β-gallium(II) sulfide, Zn dopant on a S site (Zn(S)), sublattice concentration 1/16
functional: LDA
remark: doubtful: it includes the strain energy of another functional's geometry
energy of substitution: 3.48 eV

PtNi3Al4 in I4/mmm, Sn substituting for Al, 1 in 16
functional: HSE06
energy of substitution: 1.64 eV

Ti2MoGe2Si4 in No. 21, Ga dopant on a Ge site (Ga(Ge)), sublattice concentration 1/8
functional: SevenNet-0 (machine-learned potential)
energy of substitution: 0.01 eV

La8PtGe5 in No. 82, Sb dopant on a Ge site (Sb(Ge)) (site 2 of 2), sublattice concentration 1/10
functional: r2SCAN+D3(BJ)-ATM
energy of substitution: -0.84 eV

Y4CSeS2 in P2/m, I substituting for S (site 2 of 2), 1 in 8
functional: PBEsol
energy of substitution: 1.76 eV

L12 PtNi3 in Pm-3m, Na substituting for Ni, 1 in 24
functional: BEEF-vdW
remark: doubtful: it includes the strain energy of another functional's geometry
energy of substitution: 1.34 eV

Cs3MnO3 in No. 1, Sr dopant on a Cs site (Sr(Cs)) (5-fold site), sublattice concentration 1/12
functional: r2SCAN
energy of substitution: -0.70 eV

Hf3Zr2S8Te2 in No. 164, P dopant on a S site (P(S)) (site 1 of 4), sublattice concentration 1/32
functional: PET-OMat-S (machine-learned potential)
remark: doubtful: it includes the strain energy of another functional's geometry
energy of substitution: 1.66 eV